| Crystal | System | Theory | Remark | Average defect-induced change in the initial-state O 1s binding energy of the same atoms [eV] |
|---|---|---|---|---|
| amorphous indium gallium oxide with an atomic In:Ga ratio of 1:1 | 10 O atoms (those within 4 Å of the defect) at an O vacancy holding one H (charge -1; as H on metal; the missing O was bonded to 1 In and 2 Ga; nearest metals Ga at 1.9 Å, Ga at 2.1 Å, In at 2.2 Å, In at 3.5 Å and Ga at 3.7 Å) | DFT (r2SCAN) | not checked against measurements; a learned potential made the glass; metals trap two of the electrons, and in HSE06 such forms are almost never as stable as charge +1; without the cell's charged background, about 0.2 eV higher per unit of positive charge | -0.16 |